Simulation summary

Within RPA@r2SCAN, Mo2SiGe (Cmmm) is found to have an E_form of 0.1 eV per atom.
Within PBEsol, Cs2PtC2 (No. 164) is found to have an E_form of -0.1 eV per atom.
ordered In0.6Ga0.2Al0.2As (No. 160) was studied in vdW-DF (remark: doubtful: it includes the strain energy of another functional's geometry), where its E_form equals -0.3 eV per atom.
Within MACE-MPA-0 (machine-learned potential), ordered ScSe0.5S0.5 (No. 166) is found to have an E_form of -1.8 eV per atom.